Computed values

According to transition-state theory on HSE06-D3(BJ)//r2SCAN+rVV10, the reaction EtSH → SEt* + H* (by S-H scission, opening one of the surface's Si-N bonds; EtSH = ethanethiol) on amorphous Si3N4 with 4.3 NH2 and 4.3 NH per nm² (1.16 nm² cell, gas at 10 Pa) (remark: r2SCAN+rVV10 missed its lab check on sticking probabilities; its edge-sharing tetrahedra may be unusually reactive; one patch of a glass that a learned potential made; the slab has a lower form; with estimated vibrations) has a log10 of the rate constant of the reaction from the adsorbed state in s⁻¹ (250 °C) of 4.1.
According to transition-state theory on rev-vdW-DF2//r2SCAN+rVV10, the reaction O-H* + Si2H6 → O-SiH3* + SiH4 on amorphous SiO2 with 4.1 OH per nm² (1.45 nm² cell, gas at 10 Pa) (remark: this method missed its lab check on sticking probabilities; a higher saddle may lie on the way; an unconfirmed saddle; one patch of a glass that a learned potential made; the slab has a lower form; with estimated vibrations) has a log10 of the rate constant of the reaction from the adsorbed state in s⁻¹ (250 °C) of -5.3.
At the transition-state theory on ωB97M-V//r2SCAN+rVV10 level, the reaction HfCp2Me2 → Hf(C5H5)2Me* + Me* (HfCp2Me2 = bis(cyclopentadienyl)dimethylhafnium) on OH-terminated amorphous Al₂O₃ (7.2 OH nm⁻²) (1.11 nm² slab cell, gas phase at 10 Pa) (remark: r2SCAN+rVV10 missed its lab check on sticking probabilities; includes a surface proton's move; one patch of a glass that a learned potential made; other bonds change too; the slab has a lower form; with estimated vibrations) shows a log10 of the rate constant of the reaction from the adsorbed state in s⁻¹ (250 °C) of 1.9.
At the transition-state theory on rev-vdW-DF2//r2SCAN+rVV10 level, the reaction SiH4 → SiH3* + H* (opening one of the surface's Si-Si bonds) on hydrogen-terminated silicon (110) surface with one H atom on each topmost Si (1.25 nm² slab cell, gas phase at 10 Pa) (remark: this method missed its lab check on sticking probabilities; with estimated vibrations) shows a log10 of the rate constant of the reaction from the adsorbed state in s⁻¹ (250 °C) of -12.1.
At the transition-state theory on rev-vdW-DF2//r2SCAN+rVV10 level, the reaction [C5H7N2]* + Ru(tmm)(CO)3 → [C5H7N2]Ru(tmm)(CO)2* + CO (Ru(tmm)(CO)3 = tricarbonyl(trimethylenemethane)ruthenium) at a full inhibitor layer of 1,3-dimethylimidazol-2-ylidene (bound by IMe → C5H7N2* + ½ H2; 3.4 per nm²), less one molecule per cell, on clean (111) surface of copper (1.48 nm² slab cell, gas phase at 10 Pa) (remark: not checked against measurements; from a constrained structure, not a true saddle; with estimated vibrations) shows a log10 of the rate constant of the reaction from the adsorbed state in s⁻¹ (250 °C) of -18.0.
According to transition-state theory on rev-vdW-DF2//r2SCAN+rVV10, the reaction [C6H13S]* + MoCl5 → Cl* + [C6H13S]MoCl4 at a full inhibitor layer of hexanethiol (bound by HexSH → C6H13S* + ½ H2; 5.6 per nm²), less one molecule per cell, on pristine (100) surface of TiN (1.78 nm² slab cell, gas phase at 10 Pa) (remark: not checked against measurements; from a constrained structure, not a true saddle; the adsorbed precursor is ionized, so this holds only at about one per cell; the products lie above the transition state; with estimated vibrations) has a log10 of the rate constant of the reaction from the adsorbed state in s⁻¹ (400 °C) of 4.3.
According to transition-state theory on HSE06-D3(BJ)//r2SCAN+rVV10, the reaction RuCp2 → C10H9Ru* + H* (by C-H scission; RuCp2 = bis(cyclopentadienyl)ruthenium) on Cu₂O(100) slab with 5.6 bridge-bonded OH per nm² (native Cu oxide model) (1.43 nm² slab cell, gas phase at 10 Pa) (remark: r2SCAN+rVV10 missed its lab check on sticking probabilities; a higher saddle may lie on the way) has a log10 of the rate constant of the reaction from the adsorbed state in s⁻¹ (250 °C) of -4.2.
According to transition-state theory on optB88-vdW//r2SCAN+rVV10, the reaction Ta(NMe2)5 → C10H29N5Ta* + H* (by C-H scission; Ta(NMe2)5 = pentakis(dimethylamido)tantalum) at a full inhibitor layer of acetylacetone (enol) (bound by Hacac → C5H7O2* + ½ H2; 2.5 per nm²) on clean (0001) surface of ruthenium (1.57 nm² slab cell, gas phase at 10 Pa) (remark: not checked against measurements; with estimated vibrations) has a log10 of the rate constant of the reaction from the adsorbed state in s⁻¹ (250 °C) of -1.2.